hybrid DFT (HSE06) predicts that tetragonal Ba3 S7 Zr2 (space group P42/mnm) has a formation energy of -2.10 eV per atom.
revTPSS gives rhombohedral indium fluoride (InF3) (space group R-3c) a formation energy of -2.47 eV per atom. In the lab, InF3 (R-3c) shows a formation enthalpy of -1189 kJ/mol.
r2SCAN+D3 gives defect chalcopyrite cadmium thiogallate a formation energy of -0.85 eV per atom.
vdW-DF-cx gives monoclinic K1 S8 Sb5 (space group Pc) a formation energy of -0.45 eV per atom.
PBE+D3 predicts that orthorhombic dicalcium cuprate (Ca2CuO3) (space group Immm) has a formation energy of -2.26 eV per atom.
rVV10 predicts that Pb3Bi(PO4)3 (space group Cc) has a formation energy of -2.01 eV per atom.
r2SCAN+D3 predicts that B2 cobalt aluminide has a formation energy of -0.56 eV per atom. Measurements on it find a formation enthalpy of -108 kJ/mol, or -0.559 eV/atom.
r2SCAN+D3 gives D022 niobium trialuminide a formation energy of -0.48 eV per atom.